Q: What does r2SCAN+rVV10 give for Li₅SrMgBi₂Sb (R3m)?
A: The bulk modulus is 33 GPa.

Q: What does r2SCAN+rVV10 give for the (0001) Sn₅As₂Te₂ surface (P3̄m1)?
A: The work function is 4.01 eV.

Q: What does r2SCAN+U give for Mn₂FeO₃ (I4̄m2)?
A: The largest atomic moment is 4.01 μB, the magnetisation is 0.00 T and the lead of parallel spins over the best other order is -172.5 meV per magnetic atom.

Q: What does DFT-r2SCAN give for ZrIrIn (P6̄2m)?
A: The volume is 18.9 Å³ per atom.